{"compound": "Zn3Ru2CuTi6", "space_group": "Cmmm", "method": "rMS-RPBEl", "density of states within about 0.4 eV of the Fermi energy [states/eV per atom]": 0.701}
{"compound": "ZnLuIn", "space_group": "P-62m", "method": "PBEsol", "volume per atom [Å³ per atom]": 20.5}
{"compound": "Bi2Ga3CuSe2", "space_group": "P-4m2", "method": "PBEsol", "heat of formation [eV per atom]": -0.13}
{"compound": "V4ZnCuC2", "space_group": "P-6m2", "method": "PET-MAD-S 1.6 (machine-learned potential)", "lowest q = 0 optical phonon frequency ν_opt (minus sign if imaginary) [1/cm]": 72.90}
{"compound": "GaPd2Mg", "space_group": "P4/mmm", "method": "PET-OMat-S (machine-learned potential)", "C44 [GPa]": 58.33, "νH": 0.382, "polycrystalline P-wave velocity [km/s]": 4.359, "isotropic aggregate VS [km/s]": 1.903, "Debye temperature from elastic constants [K]": 257.2}
{"compound": "Ba2SbAsO7", "space_group": "Imma", "method": "SevenNet-l3i5 (machine-learned potential)", "remark": "doubtful: the cell and its end members may not have kept one structure", "mixing energy relative to Ba2Sb2O7 and Ba2As2O7 in the Imma structure [meV atom⁻¹]": -21.79}
{"compound": "Ga5PAs4", "space_group": "I-4m2", "method": "TM", "volume per atom [Å³ per atom]": 22.0}
{"compound": "In2PSb", "space_group": "C2/m", "method": "PBEsol", "mean distance d_avg of the 3 nearest atoms from the In site [Å]": 2.727}